{"compound": "uncoated GaN(10-10) substrate", "system": "ordered monolayer of the phosphonic acid C8H19O3P (R-PO(OH)2 → RPO3H* + H*, R = octyl, H* on a surface anion), molecules packed at 2.43 per nm², 2 to a cell", "method": "rev-vdW-DF2", "remark": "this kind of calculation missed its lab check; protons moved, so the layer isn't quite the equation's product", "SAM thickness (uncoated surface's top atom to molecules' top atom, H atoms excluded) [Å]": 7.2}
{"compound": "monoclinic hafnium oxide", "system": "complex formed by a F-for-O substitution and a Nb-for-Hf substitution, charge 0, spin 1, on the O site with 3 Hf at a mean 2.08 Å, about C1 symmetry, nucleus: F with 2 Hf at 2.12 to 2.23 Å and 1 Nb at 2.22 Å, part of the defect, 2.22 Å from the atom with the most spin", "method": "HSE06", "remark": "in a test radical the isotropic part was over 25% off the all-electron value", "smallest-magnitude ¹⁹F HFC tensor principal component [MHz]": -5.99, "principal fluorine-19 hyperfine coupling of intermediate magnitude [MHz]": -17.9, "largest-magnitude principal value of the ¹⁹F hyperfine tensor [MHz]": 20.0, "core-electron contribution A1c to the ¹⁹F Fermi contact term [MHz]": -7.23}